α-cristobalite SiO2(101) surface with 4.9 single silanol groups per nm², O atom (in C2H6AlO3; bonded to O and C; accepting an H bond from O) of the adsorbed product of the step O-AlMe2* + O3 → O-AlMe(CH2-OOOH)* (earlier: AlMe3 monomer binds at O-H and loses Me as CH4), coverage 0.61 per nm²
functional: r2SCAN ΔSCF on r2SCAN+rVV10 geometries
remark: its lab check passed, but had no case like this; the product may have lower forms
E_B(O 1s) (adsorbate-free surface E_vac = 0, calibrated to one experimental line): 539.16 eV
oxygen 1s core-electron binding energy shift (ΔCEBE) from the same level in the substrate: 1.18 eV
initial-state part of BE(O 1s) − BE(substrate O 1s): 1.59 eV
core-hole screening contribution to the O 1s BE shift relative to the substrate signal: -0.41 eV